crystal, symmetry, system, theory, result
KAuCdS2, P2/c, "(010) surface, 5.3 Å film", vdW-DF-C09, E_surf 0.77 J/m²
ScBi3S6, "R-3, #148", "substitutional As impurity at the S site (As_{S}) (site 2 of 2), 1/24 substitution", GGA-PBEsol, computed maximum bandgap in the neighbourhood of the Fermi energy 0.873 eV; computed gap between the highest occupied and lowest unoccupied levels 0.152 eV
stannite Cu2ZnGeSe4, "I-42m, #121", "substitutional Co impurity at the Cu site (Co_{Cu}), 1/8 substitution", r²SCAN, substitution energy 0.58 eV
Ca6Pd5Ag, "Cmmm, #65", "neutral Ca-site vacancy (V_{Ca}) (next to 2 Ag, 6 Ca and 6 Pd), periodic cell with 36 atoms", HSE, DOS within ~0.4 eV of EF 0.316 states/eV per atom
UWC2, "Pnma, #62", -, HSE, computed band gap 0.00 eV
BiGaO3, "Pnma, #62", -, r²SCAN, directionally averaged hole effective mass (harmonic mean) 1.235 m_e
Mn2Co2Ni5, "C2/m, #12", -, r²SCAN, mean separation ⟨d⟩ between cobalt and its 12 closest neighbors 2.539 Å
Sc5GeTe5, "C2/m, #12", "(100) slab, 12.1-Å-thick slab", HSE, computed band gap 0.00 eV